First-principles data

Within PBEsol on HSE06 geometries, a nearest-neighbor C_Si–Cr_i pair in diamond cubic Si (charge 0, spin 2, about Cs symmetry, nucleus: Si with 4 Si at 2.31 to 2.39 Å and 1 Cr at 2.57 Å, 2.57 Å from the atom with the most spin) is found to have a net spin on the atom (in its Voronoi cell) of 0.043 electrons. A Si_i center in 4H-SiC (4H polytype, charge -1, spin 1/2, about C1 symmetry, nucleus: Si with 4 C at 1.82 to 1.91 Å and 1 Si at 2.48 Å, 2.48 Å from the atom with the most spin) was studied in HSE06 (remark: this charge is never the stable one), where its net spin on the atom (in its Voronoi cell) equals 0.037 electrons, its net s spin on the atom (in its PAW sphere) equals 0.002 electrons, its net p spin on the atom (in its PAW sphere) equals -0.002 electrons and its net d spin on the atom (in its PAW sphere) equals 0.013 electrons. Interstitial Mo in monoclinic HfO2 (P21/c) (charge -1, spin 1/2, about C1 symmetry, nucleus: Mo with 5 O at 2.12 to 2.36 Å and 3 Hf at 2.53 to 2.82 Å, part of the defect and with the most spin) was studied in PBEsol on HSE06 geometries, where its net spin on the atom (in its Voronoi cell) equals 0.764 electrons. Within r²SCAN on HSE06 geometries, Pt on Si's site in β-Si3N4 (P63/m) (charge +1, spin 1/2, about Cs symmetry, nucleus: Si with 4 N at 1.72 to 1.73 Å, 3.15 Å from the atom with the most spin, mean of 2 alike) is found to have a net spin on the atom (in its Voronoi cell) of 0.007 electrons. Within DD-PBE0 on HSE06 geometries, a nearest-neighbor Mg_Si–F_i pair in α-quartz SiO2 (P3_221) (charge -2, spin 1/2, about C1 symmetry, nucleus: Si with 4 O at 1.64 to 1.69 Å and 1 F at 1.77 Å, 1.67 Å from the atom with the most spin) is found to have a net spin on the atom (in its Voronoi cell) of -0.015 electrons.